DFT results

Calculations on Ba2SmInSe5 (Cmc21) with B3LYP yield a ΔH_f of -1.90 eV/atom.